rhombohedral Na3Ir(NO2)6 (space group R-3m) / r2SCAN with spin–orbit coupling / valence-band spin-splitting energy 0.00 meV / coefficient α of the SOC-induced valence-band spin splitting 0.00 eV Å / spin-splitting energy ΔE (CB) 0.00 meV / spin-splitting parameter α of the conduction band 0.00 eV Å
orthorhombic SrAl2Te2Se2 (space group Cccm) / r2SCAN with spin–orbit coupling / valence-band spin-splitting energy 0.00 meV / coefficient α of the SOC-induced valence-band spin splitting 0.00 eV Å / spin-splitting energy ΔE (CB) 0.00 meV / spin-splitting parameter α of the conduction band 0.00 eV Å